Calculations on V4Os in I4/m with DFT-r2SCAN yield a cell volume per atom of 13 Å^3/atom.